Computed values

* rock-salt gallium(III) nitride (Fm-3m): r2SCAN D_calc 7.42 g/cm^3, cohesive energy (E_coh) 3.99 eV atom⁻¹ [measured: GaN (P63mc): cohesive energy 4.56 eV per atom; GaN (wurtzite, P63mc): density 6.1 g/cm³ (300 K)]